Calculated properties

Crystal  Case  Method  Remark  ¹¹⁵In C_Q [MHz]
amorphous InGaZnO4  In atom (bonded to 4 O and 1 H; to 5 O without the defect; 1.89 Å from the defect) at an O vacancy holding one H (charge +1; as H on metal; the missing O was bonded to 2 In, 1 Ga and 1 Zn; nearest metals In at 2.0 Å, Zn at 2.1 Å, Ga at 2.2 Å, In at 2.8 Å and Zn at 3.2 Å)  LAK on r2SCAN geometries  such values missed their lab check, which had only other elements; a learned potential made the glass  -123